Calculated properties

We ran WC on a (11-20) slab of rhombohedral YAlO3 (space group R-3c, rhombohedral) (10.6 Å thick layer) and found that its electron affinity (EA) is 2.32 eV.